Simulation summary

Q: What does r2SCAN+rVV10 give for an O atom (in Cl3HOW; bonded to H and W) of the adsorbed product of the step O-WCl4* + H2O → O-WCl3(OH)* + HCl (earlier: WCl5 binds at O-H and loses Cl as HCl) on low-cristobalite SiO2 (101) facet terminated by single silanols at 4.9/nm² (coverage = 0.61/nm2) (remark: the product may have lower forms)?
A: The length of the O–H bond is 0.96 angstrom, the length of the O–W bond is 1.85 angstrom and the vertical position with respect to the top non-H surface atom prior to adsorption is 2.5 angstrom.

Q: What does r2SCAN+rVV10 give for a surface O atom (bonded to H and 2 Al, and to Al of the adsorbate; donating 2 H bonds to O; 0.2 Å above the adsorbate-free surface's top heavy atom) beside intact adsorbed AlEt3 on hydroxylated α-Al2O3 (0001) facet with bridge-bonded OH at a surface concentration of 15.3/nm² (coverage = 0.73/nm2)?
A: The length of the O–H bond is 0.99 angstrom, the shortest O–Al bond is 1.91 angstrom, the longest O–Al bond is 2.16 angstrom, the O–Al bond length to the adsorbate is 1.94 angstrom and the shortest H···O distance as hydrogen-bond donor is 2.04 angstrom.